Simulation summary

PBEsol ΔSCF on r²SCAN geometries run on pair of W(110) electrodes separated by amorphous HfO₂, O atom (bonded to 1 Hf at 2.04 Å and 3 W at 2.09 to 2.16 Å; 1.2 Å outside the electrode's outer plane) in a stack (remark: atoms' shifts narrowly missed their lab check; one small model of the interface; the stack has a lower, rebuilt form; the shift's zero is unsure by a few tenths of an eV) finished: O 1s binding energy shift relative to the average in amorphous HfO₂ at 3 to 5.5 Å from the metal = 1.00 eV, initial-state O 1s binding-energy shift, referenced to the average in the a-HfO₂ at 3–5.5 Å from the metal = 1.38 eV, final-state part of the O 1s CLS (vs. a-HfO₂ mean, 3–5.5 Å from the metal) = -0.38 eV
HSE06 ΔSCF on r²SCAN geometries run on indium gallium zinc oxide InGaZnO₄ (space group P2/m, No. 10), complex formed by gallium-site aluminum and zinc on the gallium site (Al_Ga–Zn_Ga), Ga and Zn ordered in rows, charge -1, atom: O with 3 Zn at 1.94 to 1.98 Å and 1 Al at 1.95 Å, 2.0 Å from the defect (remark: such values missed their lab check) finished: ΔE_B(O 1s) relative to the same site in the perfect lattice = -0.68 eV, O 1s core-level binding energy shift relative to the average over O sites in the perfect crystal = -0.62 eV
HSE06 ΔSCF run on monoclinic HfO₂(001) slab supported on non-crystalline SiO₂, O atom (bonded to 2 Si at 1.60 to 1.61 Å with an angle of 142°; 6.7 Å into the amorphous SiO2 from the interface) in a stack (remark: atoms' shifts narrowly missed their lab check; one small model of the interface; includes this model's interface dipole) finished: O 1s core-electron binding energy (CEBE) minus its mean inside the monoclinic HfO₂ = 1.77 eV
r²SCAN ΔSCF run on a-HfO₂ and a-SiO₂ between two TiN(001) electrodes (+1.7 O/nm²), O atom (bonded to 3 Hf at 2.05 to 2.25 Å; 2.8 Å from the defect's centre; 4.3 Å into the amorphous HfO2 from the electrode's outer plane) at N on O's site (2.0 Å into the amorphous HfO2 from the electrode's outer plane) in a stack (remark: atoms' shifts narrowly missed their lab check; one small model of the interface) finished: defect-induced shift in the O 1s binding energy of the same atom = -0.18 eV
PBEsol ΔSCF on r²SCAN geometries run on romarchite (SnO), oxygen divacancy (v_O–v_O), charge +2, atom: O with 4 Sn at 2.17 to 2.36 Å, 2.5 Å from the defect (remark: such values missed their lab check) finished: O 1s core-level binding energy shift from the defect-free crystal = 0.45 eV
r²SCAN ΔSCF on r²SCAN+rVV10 geometries run on amorphous SiO₂ with a surface OH density of 4.1 nm⁻², O atom (in C3H9O3Si; bonded to C and Si; accepting an H bond from O) of the adsorbed product of the step O-H* + SiPh(OMe)3 → O-Si(OMe)3* + C6H6, coverage 0.69 per nm² (remark: not checked against measurements; one small patch, and a learned potential made the glass; the surface is metastable, as it has a lower form; the product may have lower forms) finished: core-level O 1s binding-energy shift (relative to O bonded to C and Si in gaseous SiPh(OMe)3) = 0.72 eV, initial-state part of the O 1s shift (relative to O bonded to C and Si in gaseous SiPh(OMe)3) = 1.27 eV, final-state (screening) part of the O 1s shift (relative to O bonded to C and Si in gaseous SiPh(OMe)3) = -0.55 eV
PBEsol ΔSCF on r²SCAN+rVV10 geometries run on amorphous Al₂O₃ with a surface OH density of 7.2 nm⁻², O atom (bonded to C, and to Al of the surface) of intact adsorbed tBuCOOH, coverage 0.90 per nm² (remark: not checked against measurements; one small patch, and a learned potential made the glass; the surface is metastable, as it has a lower form) finished: core-level O 1s binding-energy shift (relative to O bonded to C in gaseous tBuCOOH) = 0.38 eV
LAK ΔSCF on r²SCAN geometries run on In-Ga-Zn oxide (amorphous, 1:4:1 metal atomic ratio), O atom (neighbours Ga at 1.82 Å (which has 4 O), Ga at 1.88 Å (4 O), Zn at 1.99 Å (4 O); H at 2.27 Å; 2.27 Å from the defect) at interstitial H (charge -1; as H on metal; nearest metals Ga at 1.6 Å, Ga at 1.7 Å, Ga at 2.9 Å, Ga at 3.1 Å and Ga at 3.2 Å) (remark: not checked against measurements; a learned potential made the glass; usually not the lowest form at this charge; without the cell's charged background, about 0.2 eV higher per unit of positive charge) finished: O 1s BE shift vs. mean O BE of the defect-free film = -0.67 eV
r²SCAN ΔSCF run on In-Ga-Zn oxide (amorphous, 4:2:3 metal atomic ratio), O atom (neighbours Ga at 1.90 Å (which has 4 O), Zn at 1.96 Å (4 O), In at 2.13 Å (5 O), Zn at 2.14 Å (4 O); 2.1 Å from the defect) at an O vacancy (charge +2; the missing O was bonded to 1 Ga and 2 Zn; nearest metals Zn at 2.0 Å, Ga at 2.1 Å, Zn at 2.3 Å, In at 3.5 Å and Ga at 3.6 Å) (remark: not checked against measurements; a learned potential made the glass; without the cell's charged background, about 0.2 eV higher per unit of positive charge) finished: O 1s BE shift vs. mean O BE of the defect-free film = 0.55 eV
r²SCAN ΔSCF on HSE06 geometries run on HfO₂/GaN(0001) interface, O atom (bonded to 5 Hf at 2.14 to 2.74 Å; 3.2 Å into the amorphous HfO2 from the interface at the N face (000-1) of GaN) in a stack (remark: atoms' shifts narrowly missed their lab check; one small model of the interface) finished: O 1s CLS vs. mean BE inside a-HfO₂ = -0.24 eV
PBEsol ΔSCF on HSE06 geometries run on model of the nitrided Si(110)–SiO₂ interface, O atom (bonded to 2 Si at 1.62 to 1.66 Å with an angle of 135°; 0.2 Å into the amorphous SiO2 from the interface) in a stack (remark: atoms' shifts narrowly missed their lab check; one small model of the interface) finished: O 1s CLS vs. mean BE inside a-SiO₂ = -1.00 eV, O 1s BE shift due to initial-state effects, relative to the average BE inside the a-SiO₂ layer = 0.10 eV, screening contribution to the O 1s binding energy shift relative to the average in the amorphous SiO₂ interior = -1.10 eV
r²SCAN ΔSCF run on amorphous ternary oxide containing gallium and zinc in a mole ratio of 1 to 2, O atom (neighbours Ga at 1.85 Å (which has 4 O), Zn at 2.02 Å (4 O), Zn at 2.03 Å (4 O), Zn at 2.20 Å (4 O); 2.89 Å from the defect) at an O vacancy (charge 0; the missing O was bonded to 2 Ga and 1 Zn; nearest metals Ga at 1.5 Å, Ga at 1.6 Å, Zn at 2.0 Å, Zn at 2.7 Å and Zn at 3.6 Å) (remark: not checked against measurements; a learned potential made the glass) finished: O 1s BE shift vs. mean O BE of the defect-free film = 0.09 eV
HSE06 ΔSCF on r²SCAN geometries run on beta-Ga2O3 (space group C2/m), vanadium (V, which isn't a vacancy) on Ga's site, charge +2, on the Ga site with 4 O at 1.84 to 1.87 Å, atom: O with 1 V at 1.73 Å and 1 Ga at 2.11 Å, 1.7 Å from the defect (remark: such values missed their lab check) finished: ΔE_B(O 1s) relative to the same site in the perfect lattice = 1.12 eV, O 1s core-level binding energy shift relative to the average over O sites in the perfect crystal = 1.22 eV
HSE06 ΔSCF on r²SCAN geometries run on bixbyite In₂O₃, complex formed by oxygen-site nitrogen and indium-site silicon (N_O–Si_In), charge 0, on the In site with 6 O at 2.13 to 2.23 Å, atom: O with 1 Si at 1.72 Å and 3 In at 2.39 to 2.47 Å, 1.7 Å from the defect (remark: such values missed their lab check) finished: O 1s core-level binding energy shift from the defect-free crystal = 0.34 eV
r²SCAN ΔSCF run on amorphous ternary oxide containing gallium and zinc in a mole ratio of 1 to 1, O atom (of a hydroxyl; neighbours Zn at 2.05 Å (which has 4 O), Zn at 2.05 Å (4 O), Ga at 2.19 Å (5 O); H at 0.977 Å; 0.98 Å from the defect) at interstitial H (charge +1; as a hydroxyl; nearest metals Zn at 2.4 Å, Zn at 2.4 Å, Zn at 2.5 Å, Ga at 2.6 Å and Ga at 2.7 Å) (remark: a learned potential made the glass; includes a lasting rearrangement of the glass; without the cell's charged background, about 0.2 eV higher per unit of positive charge) finished: O 1s BE shift vs. mean O BE of the defect-free film = 1.05 eV
LAK ΔSCF on r²SCAN geometries run on In-Ga-Zn oxide (amorphous, 4:1:1 metal atomic ratio), O atom (neighbours In at 2.06 Å (which has 5 O), In at 2.11 Å (5 O), In at 2.12 Å (5 O); 2.57 Å from the defect) at an O vacancy holding one H (charge +1; as H on metal; the missing O was bonded to 2 In and 2 Ga; nearest metals Ga at 1.8 Å, Ga at 2.0 Å, In at 2.3 Å, In at 2.4 Å and Ga at 3.4 Å) (remark: not checked against measurements; a learned potential made the glass; without the cell's charged background, about 0.2 eV higher per unit of positive charge) finished: O 1s BE shift vs. mean O BE of the defect-free film = 0.13 eV